Within r²SCAN, the Ba–InAlP2(110) interface is found to have an interface energy of -1.80 J/m².
Within r²SCAN, the Tl–AlN(000-1) interface is found to have an interface energy of 2.16 J/m².
HfOs on 4H-SiC(000-1) was studied in r²SCAN, where its interface energy equals 2.33 J/m².
the ZrIr3–AlGaN2(0001) interface was studied in r²SCAN, where its interface energy equals 1.53 J/m².
the BeAu–O-terminated diamond(001) interface was studied in r²SCAN, where its interface energy equals -4.23 J/m².
the Ru2Si–Si(110) interface, with segregated Sc was studied in r²SCAN, where its interface energy equals -0.86 J/m².
Within r²SCAN, the ScGe–Si(110) interface is found to have an interface energy of 0.40 J/m².
the Er3Si5–In2AsP(110) interface was studied in r²SCAN, where its interface energy equals 0.10 J/m².